Computed values

Crystal; Space group; Case; Functional; Remark; Isotropic hyperfine coupling constant of ¹⁰⁷Ag [MHz]; Silver-107 anisotropic hyperfine interaction parameter b (with A∥ = a + 2b) [MHz]
ordered Hf₀.₅Zr₀.₅O₂; Pc; substitutional Ag on the Hf site, polar orthorhombic phase, Hf and Zr in alternate (001) planes, charge -2, spin 1/2, about C1 symmetry, nucleus: Ag with 5 O at 2.10 to 2.43 Å, part of the defect and with the most spin; DD-PBE0 on HSE06 geometries; "transition-metal guests' couplings missed their lab check; the orbital term is left out, and may be large"; 108; 34.9